RPBE on rescaled rev-vdW-DF2 geometries gives the atomic S adsorbate on the Al-terminated Al3Ta (110) facet (1.4 S atoms/nm², most stable site) (remark: the same calculation in rev-vdW-DF2 missed its lab check on pure metals) a ΔE_ads for H2S(g) + * → S* + H2(g) (negative if exothermic) of -1.53 eV.
r2SCAN+rVV10 on rescaled rev-vdW-DF2 geometries predicts that S adatoms on the ferromagnetic Co(0001) face (2.1 S atoms/nm², most stable site) (remark: the same calculation in rev-vdW-DF2 missed its lab check on pure metals) has a ΔE_ads for H2S(g) + * → S* + H2(g) (negative if exothermic) of -1.98 eV.
RPBE on rescaled rev-vdW-DF2 geometries gives P* on Rh(111) (1.8 P atoms/nm², most stable site) (remark: the same calculation in rev-vdW-DF2 missed its lab check on pure metals) a P adsorbate formation energy relative to PH3(g) less 3/2 H2(g) (negative means exothermic) of -1.82 eV.
rev-vdW-DF2//r2SCAN+rVV10 gives the reaction Sb2(g) → Sb2* (adsorption of a growth species) on β phase of the c(4×4) reconstruction of clean AlAs(001) (1.28 nm² cell) (remark: not checked against measurements; a bond of the slab itself opens; includes a rearrangement of the surface) an adsorption energy, negative when bound of -1.84 eV.
rev-vdW-DF2 on r2SCAN+rVV10 geometries predicts that one Kr atom on free-standing monolayer h-BN with a 13-atom hole (the three rings about one B) whose 9 rim atoms each carry one H (remark: r2SCAN+rVV10 missed its lab check on the few such cases measured) has a physisorption energy (negative if bound) of -0.143 eV.
rev-vdW-DF2//r2SCAN+rVV10 gives the reaction GaCl(g) → GaCl* (adsorption of a growth species) on clean (111) surface of silicon in its 2×2 adatom reconstruction (1.54 nm² cell) (remark: not checked against measurements; a bond of the slab itself opens) an adsorption energy (negative values indicate binding) of -1.03 eV.
rev-vdW-DF2 predicts that P adsorbed on Co/Si-terminated CoSi2(110) (1.2 P atoms/nm², most stable site) (remark: this method missed its lab check on pure metals) has a P adsorbate formation energy relative to PH3(g) less 3/2 H2(g) (negative means exothermic) of -0.99 eV.
rev-vdW-DF2//r2SCAN+rVV10 gives the reaction InCH3(g) → InCH3* (adsorption of a growth species) on InN(0001) with adsorbed H (H on three top atoms in four, 1.30 nm² cell) (remark: not checked against measurements) an adsorption energy (negative values indicate binding) of -1.98 eV.
rev-vdW-DF2 predicts that B adsorbed on Ni/Si-terminated NiSi(010) (axes b < a < c, 1.7 B atoms/nm², most stable site) (remark: this method missed its lab check on pure metals) has a B adsorbate formation energy relative to BH3(g) less 3/2 H2(g) (negative means exothermic) of -0.45 eV.
BEEF-vdW on rescaled rev-vdW-DF2 geometries gives the atomic S adsorbate on the Al-terminated Al3Ti (110) facet (1.4 S atoms/nm², most stable site) (remark: the same calculation in rev-vdW-DF2 missed its lab check on pure metals) a ΔE_ads for H2S(g) + * → S* + H2(g) (negative if exothermic) of -2.00 eV.
r2SCAN+rVV10 on rescaled rev-vdW-DF2 geometries gives P adsorbed on Si/Ti-terminated Ti5Si3(0001) (2.1 P atoms/nm², most stable site) (remark: the same calculation in rev-vdW-DF2 missed its lab check on pure metals; the slab may have a lower magnetic state) a P adsorbate formation energy relative to PH3(g) less 3/2 H2(g) (negative means exothermic) of -2.04 eV.
HSE06-D3(BJ) on r2SCAN+rVV10 geometries predicts that one N2 molecule on free-standing monolayer h-BN with a four-atom pore (one N and its three nearest neighbours) whose 6 edge atoms are each terminated by one H (remark: r2SCAN+rVV10 missed its lab check on the few such cases measured) has a physisorption energy (negative if bound) of -0.159 eV.
BEEF-vdW on rescaled rev-vdW-DF2 geometries gives Cl* on Ta(110) (1.6 Cl atoms/nm², most stable site) (remark: the same calculation in rev-vdW-DF2 missed its lab check on pure metals) a Cl adsorption energy, reference gaseous HCl minus one-half H2, negative = exothermic of -2.34 eV.
RPBE on rescaled rev-vdW-DF2 geometries predicts that atomic S at the Si-terminated tetragonal WSi2(112) surface (1.2 S atoms/nm², most stable site) (remark: the same calculation in rev-vdW-DF2 missed its lab check on pure metals) has a ΔE_ads for H2S(g) + * → S* + H2(g) (negative if exothermic) of -0.92 eV.
BEEF-vdW on rescaled rev-vdW-DF2 geometries predicts that P* on Mo(111) (1.9 P atoms/nm², most stable site) (remark: the same calculation in rev-vdW-DF2 missed its lab check on pure metals) has a P adsorbate formation energy relative to PH3(g) less 3/2 H2(g) (negative means exothermic) of -2.44 eV.
r2SCAN+rVV10 on rescaled rev-vdW-DF2 geometries predicts that atomic C on the Si-terminated MnP-type RhSi(011) surface (axes b < a < c, 1.3 C atoms/nm², most stable site) (remark: the same calculation in rev-vdW-DF2 missed its lab check on pure metals) has a C adsorption energy relative to gas-phase CH4 − 2 H2 (negative = exothermic) of 2.98 eV.